Calculated properties

Within r²SCAN, the (110) Pd2TiSc surface [P4/mmm] (4.5 Å film) is found to have a surface formation energy of 1.38 J/m2. the (0001) CuNi2Ge4 surface [R-3m] (16.2 Å film) was studied in GGA-PBEsol, where its surface formation energy equals 1.14 J/m2. the (100) Pb2Pd surface [I4/mcm] (13.8 Å film) was studied in r²SCAN, where its surface formation energy equals 0.54 J/m2. the (0001) Zn2PdMg4 surface [R-3m] (14.4 Å film) was studied in PET-OMat-S (machine-learned potential), where its surface formation energy equals 0.68 J/m2.